{"formula": "BiPdSe", "sg": "P213", "expt.": "superconducting temperature = 1 K", "xc": "PBEsol + spin-orbit coupling", "dimensionless electron–phonon coupling (EPC) strength λ": 0.40, "Σλ_ν/λ for the three lowest phonon branches (ν = 1–3) [%]": 13, "T_c [K]": 0.21, "anisotropic superconducting transition temperature [K]": 0.25, "critical temperature T_c estimated with McMillan's equation [K]": 0.25, "Tc (Allen-Dynes) [K]": 0.25}